First-principles data

Within r2SCAN, GeNbSi₃W (Cm) is found to have an electron-phonon coupling constant λ of 0.246 and an electrons' mean free path at 300 K of 12.23 nm.
Hf₂PtZr (P4/mmm) was studied in PBEsol (remark: doubtful), where its electron-phonon coupling constant λ equals 0.564.
Within r2SCAN, AlOY₃ (Pm3̄m) is found to have an electron-phonon coupling constant λ of 0.441 and an electrons' mean free path at 300 K of 4.989 nm.
Within r2SCAN, CuGeTe (Pmn2₁) (lattice fixed to that of PdGeTe) is found to have an electron-phonon coupling constant λ of 0.642 and an electrons' mean free path at 300 K of 4.843 nm.
Within PBEsol, Al₂GaN₂P (P3m1) (uniaxial [112̄0] strain of -1.5%) is found to have an electron-phonon coupling constant λ of 0.298 and an electrons' mean free path at 300 K of 13.85 nm.
iridium dioxide (P4₂/mnm) (uniaxial [110] strain of -1%) was studied in r2SCAN, where its electron-phonon coupling constant λ equals 0.164 and its electrons' mean free path at 300 K equals 15.93 nm.
Ag₃Ga (Pm3̄m) was studied in r2SCAN, where its electron-phonon coupling constant λ equals 0.530 and its electrons' mean free path at 300 K equals 10.10 nm.
SnZr₃ (Pmmn) was studied in r2SCAN, where its electron-phonon coupling constant λ equals 0.653 and its electrons' mean free path at 300 K equals 2.383 nm.
Mo6ZnSi (Pm-3) was studied in r2SCAN, where its electron-phonon coupling constant λ equals 0.409 and its electrons' mean free path at 300 K equals 6.020 nm.
CHf₂N₂V₂ (Imm2) was studied in r2SCAN, where its electron-phonon coupling constant λ equals 0.695 and its electrons' mean free path at 300 K equals 1.804 nm.
Al₂LaSc (Fm3̄m) (lattice fixed to that of LaScZn₂) was studied in r2SCAN, where its electron-phonon coupling constant λ equals 0.289 and its electrons' mean free path at 300 K equals 7.649 nm.
Within r2SCAN, AgAlCu₂ (P2/m) (lattice fixed to that of NiAgCu₂) is found to have an electron-phonon coupling constant λ of 0.266 and an electrons' mean free path at 300 K of 18.94 nm.
Nb₅Ta (Cmmm) was studied in r2SCAN, where its electron-phonon coupling constant λ equals 1.470 and its electrons' mean free path at 300 K equals 2.227 nm.
IrPtRuTi (Pmmm) was studied in r2SCAN, where its electron-phonon coupling constant λ equals 0.531 and its electrons' mean free path at 300 K equals 5.849 nm.
WRu (Cmmm) was studied in r2SCAN, where its electron-phonon coupling constant λ equals 0.352 and its electrons' mean free path at 300 K equals 12.36 nm.
B₄CuTi₃ (Pmmm) was studied in r2SCAN, where its electron-phonon coupling constant λ equals 0.432 and its electrons' mean free path at 300 K equals 9.676 nm.
Al₃RhRu₂ (Cmmm) was studied in PBEsol, where its electron-phonon coupling constant λ equals 0.286 and its electrons' mean free path at 300 K equals 10.93 nm.
Within r2SCAN, YTiAl4 (F-43m) (on the lattice of YScAl4) is found to have an electron-phonon coupling constant λ of 0.126 and an electrons' mean free path at 300 K of 12.46 nm.
Within r2SCAN, GaNiP (F4̄3m) is found to have an electron-phonon coupling constant λ of 0.404 and an electrons' mean free path at 300 K of 6.626 nm.
Within r2SCAN, Cu₃Ru₃W₂ (Amm2) is found to have an electron-phonon coupling constant λ of 0.474 and an electrons' mean free path at 300 K of 4.316 nm.
Within r2SCAN, AuCuSr₂ (Amm2) is found to have an electron-phonon coupling constant λ of 0.243 and an electrons' mean free path at 300 K of 11.71 nm.
Within r2SCAN, AuPd3In2 (Amm2) is found to have an electron-phonon coupling constant λ of 0.285 and an electrons' mean free path at 300 K of 13.92 nm.
Within r2SCAN, MgAuAl (Cmcm) is found to have an electron-phonon coupling constant λ of 0.534 and an electrons' mean free path at 300 K of 10.31 nm.
Al₃GaLa₂ (Pmm2) was studied in PBEsol, where its electron-phonon coupling constant λ equals 0.470 and its electrons' mean free path at 300 K equals 4.546 nm.
Mo₃V (Fm3̄m) was studied in PBEsol (remark: doubtful: two programs disagree under PBEsol), where its electron-phonon coupling constant λ equals 0.273.
Within r2SCAN, NbW2MoSi8 (Cmmm) is found to have an electron-phonon coupling constant λ of 0.230 and an electrons' mean free path at 300 K of 10.81 nm.
MgCaScIn (F-43m) was studied in r2SCAN, where its electron-phonon coupling constant λ equals 0.190 and its electrons' mean free path at 300 K equals 11.87 nm.
AgAlCu (Ama2) was studied in r2SCAN, where its electron-phonon coupling constant λ equals 0.312 and its electrons' mean free path at 300 K equals 17.93 nm.
C₄HfTi₃ (Cmmm) was studied in r2SCAN, where its electron-phonon coupling constant λ equals 0.215 and its electrons' mean free path at 300 K equals 20.29 nm.
Within r2SCAN, TaPt3 (Pm-3m) (remark: doubtful) is found to have an electron-phonon coupling constant λ of 1.194 and an electrons' mean free path at 300 K of 1.491 nm.
Within r2SCAN, AuPt3 (Pmmm) is found to have an electron-phonon coupling constant λ of 0.436 and an electrons' mean free path at 300 K of 6.739 nm.
Nb₂SbTi (Ama2) was studied in r2SCAN (remark: doubtful), where its electron-phonon coupling constant λ equals 1.095 and its electrons' mean free path at 300 K equals 1.162 nm.